Calculations on the reaction MoCp(CO)2(NO)* → Mo(CO)2(NO)* + (Cp)* on Mo(110) precovered with 11.4 H per nm² (supercell area of 1.75 nm²) with harmonic transition-state theory on r2SCAN+rVV10//rev-vdW-DF2 (remark: the same calculation in rev-vdW-DF2 missed its lab check on clean surfaces' barriers; DFT didn't follow the whole path; may be too fast, as any rise to the separated fragments isn't counted) yield a log10 of the reactive sticking probability at 300 °C, assuming no blocking by the layer of 0.0. Calculations on one molybdenum atom incorporated on the iridium sublattice of IrAl at 2.3 Å below the Al/Ir-terminated (110) face with rev-vdW-DF2 (remark: this method missed its lab check on pure metals) yield a substitution energy of Mo for Ir relative to bulk Mo and bulk Ir of 2.36 eV and an energy of the impurity at this site relative to the same kind of site 4.4 Å deep (negative means more stable here) of 0.20 eV. With r2SCAN (VASP), we obtain for P_Ge at the (111) CTB in cubic Ge (Fd-3m) (q = 0, including its carrier, as in heavily doped material) a phosphorus Bader net charge at the nearest site to the fault plane of -0.6 e, a closest phosphorus–germanium contact at the position nearest the plane of the fault of 2.430 Å, an off-site shift Δr(P) at the site closest to the fault of 0.01 Å, a Bader charge on P in the bulk-like region far from the fault of -0.6 e, a shortest nearest-neighbour distance d(P–Ge) at a site remote from the fault of 2.432 Å and an off-center displacement of P far from the fault of 0.00 Å. Calculations on the process H2O + GeHF2(SiH3) → GeHF2(OH) + SiH4 in the aqueous phase (1 molar in pure water, molecules treated as undissociated, explicit solvent omitted) with LC-ωPBE-D3(BJ)/SMD//B3LYP-D4 (remark: checked against only a few measurements) yield a ΔG of reaction (25 °C) of -27.2 kJ mol⁻¹.